Calculations on F at an interstitial site (F_i) in La2Ir2Si (space group C2/c, monoclinic) with r2SCAN yield an E_bind (single F interstitial) of 4.09 eV, a relaxation volume of one F interstitial of 9.9 Å³ and a F-induced change in net cell magnetic moment (one atom added) of 0.00 Bohr magnetons.
Calculations on BGO (space group I-43d, cubic) with r2SCAN with spin-orbit coupling yield an E_g (r2SCAN+SOC) of 3.71 eV. When Bi4Ge3O12 (I-43d) is measured, the band gap is 4.1 eV (eulytite, 298 K, approximate).
With r2SCAN, we obtain for Ga7Sb(BF4)8 (space group I-42m, tetragonal) a density of 2.84 g/cm³, a signed distance to the hull of all other phases (positive above) of 111 meV per atom and a cohesive energy of 4.59 eV atom⁻¹.
Calculations on BaSr(O2)2 (space group C2/m) with HSE06 yield a calculated direct band gap of 4.71 eV.
With DD-r2SCANH with spin-orbit coupling, we obtain for Ba3In2P4 (space group C2/c, monoclinic) a smallest vertical gap relative to the band gap E_g, both from DD-r2SCANH of 0.00 eV.
Calculations on C6H8N4S (space group P2_1/c, monoclinic) with G0W0@r2SCAN yield an offset of the lowest direct bandgap above the fundamental bandgap in one-shot GW before excitonic corrections of 0.00 eV.
With r2SCAN, we obtain for V64MoSi31C32 (space group P-6m2, hexagonal) a net magnetic moment μ of 0.0 μ_B/atom.
With r2SCAN+rVV10, we obtain for Cu8Ga (space group I4/mmm, tetragonal) a net magnetic moment μ of 0.0 μ_B/atom.
With r2SCAN, we obtain for the (331) surface of Fe3Pd (space group Fm-3m) an electron work function of 4.3 eV.
With G0W0 with spin-orbit coupling, we obtain for GeAs4Te7 (space group P-3m1) a calculated band gap of 0.4 eV.
Calculations on Hf2TaSi2(201) (space group P4/mbm, tetragonal) with RPBE (remark: on (201)) yield a RPBE energy barrier for dissociative chemisorption of CO(g) of 0.00 eV.
Calculations on K3Ag4Te4 (space group I-43m, cubic) with r2SCAN+rVV10 yield a density of 5.30 g/cm³, a signed distance to the hull of all other phases (positive above) of 51 meV per atom, a cohesive energy of 2.89 eV atom⁻¹ and a DOS at E_F of 0.44 per eV per atom.